First-principles data

Crystal & Space group & System & Method & Remark & Combined contribution of all hafnium atoms to the net spin magnetisation [electrons] & Combined contribution of all oxygen atoms to the net spin magnetisation [electrons] & Combined contribution of all scandium atoms to the net spin magnetisation [electrons] & Combined contribution of all zirconium atoms to the net spin magnetisation [electrons] \\
\hline
HfO2 & Pca21 & Sc on Hf's site next to Zr on Hf's site, charge 0, spin 1/2, about C1 symmetry & PBEsol on HSE06 geometries & the electron may be partly the host's own & -0.03 & 1.04 & -0.01 & 0.00 \\